At the r2SCAN+rVV10 level, Sc5Bi2 (space group Cmcm) shows a computed band gap of 0.0 eV.